Computed values

Q: What does r²SCAN give for Zn on Si's site at the 30° Shockley partial in Si (space group Fd-3m, #227) (Burgers vector 1/6⟨112⟩, line along ⟨110⟩, glide plane (111), core structure: glide set, with its core atoms paired along the line, one defect per 15.4 Å of line)?
A: The shortest interatomic distance from Zn in the bulk crystal (charge state -1) is 2.34 Å, the Löwdin atomic charge on Zn in the bulk (q = -1) is 1.25 e and the Hirshfeld-projected atomic moment of zinc in the bulk for defect charge -1 is 0.12 μB.

Q: What does r²SCAN give for interstitial Zn at the Al core of the 30° Shockley partial in AlAs (space group F-43m, #216) (Burgers vector 1/6⟨112⟩, line along ⟨110⟩, glide plane (111), core structure: glide set, with its core atoms paired along the line, one defect per 16.1 Å of line)?
A: The shortest interatomic distance from Zn in the bulk crystal (charge state +2) is 2.49 Å and the Löwdin atomic charge on Zn in the bulk (q = +2) is 1.39 e.